Sc₂Cu₉Ga in P4/mmm
functional: DFT (PBEsol)
compression modulus: 128 GPa

KAg3HgC6N6 in P312
functional: SevenNet-0 (machine-learned potential)
remark: without LO-TO splitting
maximum zone-center phonon frequency (no LO-TO splitting): 2160 cm-1

Cd₃Be₃SSe₅ in Cm
functional: HSE06 hybrid DFT
E_form: -0.76 eV atom⁻¹

Ba3SrCo2O9 in P-3m1
functional: PET-OMat-S (machine-learned potential)
lowest Γ-point phonon frequency excluding acoustic modes (imaginary reported as negative): -259.7 cm-1

Mo₃Ru₄Co in Cmm2
functional: DFT (PBEsol)
E_form: 0.11 eV atom⁻¹

C₃Si₂ in Imma
functional: GFN1-xTB (tight binding)
average volume per atom: 10.2 A^3/atom

RbInP in C2/m
functional: WC
average volume per atom: 28.1 A^3/atom

α-Ta2C in P-3m1, -4.5% biaxial strain in the (10-10) plane
functional: DFT-LDA
electronic DOS in a window of about ±0.2 eV centered on the Fermi energy: 0.266 states/eV per atom

CaBiSe2Br in C2/m, -1.5% biaxial strain in the (001) plane
functional: N12
conduction-band effective mass: 0.30 m0

Nb2Mn in I4/mmm
functional: DFT (PBEsol)
average volume per atom: 15.2 A^3/atom

Sc₃Cu₂Hg in P4/mmm
functional: DFT (PBEsol)
electronic DOS in a window of about ±0.2 eV centered on the Fermi energy: 0.741 states/eV per atom

La₂VNiO₆ in R3̄
functional: DFT (PBEsol)
remark: not the ground state
average volume per atom: 11.5 A^3/atom

Hf3ZrS5Se3 in P3m1
functional: r2SCAN meta-GGA
hole effective mass mh* harmonically averaged over directions: 0.277 m0

CoPd₄ in I4/m, treated as non-magnetic
functional: r2SCAN meta-GGA
electronic DOS in a window of about ±0.4 eV centered on the Fermi energy: 1.888 states/eV per atom

CuSn₂Te₃ in Immm, +1.2% strain applied along the [100] axis
functional: DFT-LDA
electronic DOS in a window of about ±0.2 eV centered on the Fermi energy: 0.416 states/eV per atom

Ba5Bi4 in Cmce
functional: HSE06 hybrid DFT
computed bandgap: 0.50 eV